Calculated properties

Task: estimate the GGA-PBEsol result for a neutral V$_{\mathrm{Fe}}$ center in elpasolite-type K$_{2}$LiFeF$_{6}$ (relative to the pure elements, supercell of 40 atoms).
Answer: formation energy 7.69 eV